Simulation summary

atomic Cl adsorbed on Ni-terminated δ-Ni2Si(100) (axes b < a < c) precovered with 7.6 O per nm², 1.05 nm² cell by rev-vdW-DF2 (remark: the surface itself rearranges; the layer has a lower arrangement that the search missed; may include a further rebuilding of the surface) -> shortest bond from adsorbate Cl to surface Si 2.16 Å, shortest bond from adsorbate Cl to surface Ni 2.29 Å